With harmonic transition-state theory on RPBE//rev-vdW-DF2, we obtain for the reaction Ru(C6H6)(chd)* + O* → Ru(cyclo[CCHCHCHCHCH])(chd)* + OH* on Ru(0001) (chd: 1,3-cyclohexadiene) (remark: an adsorbate's ring lies on the surface, and has nearly left its metal) a lg(k_rev/s⁻¹) at 300 °C, site-normalised, unit coverages of -8.9.

With harmonic transition-state theory on rev-vdW-DF2, we obtain for the ligand-dissociation step Rh(CF₃C(O)CC(CF₃)O)* ⟶ Rh* + CF₃C(O)CC(CF₃)O* at the Rh(100) surface (remark: this method missed its lab check on barriers) a lg(k_rev/s⁻¹) at 300 °C, site-normalised, unit coverages of 4.5.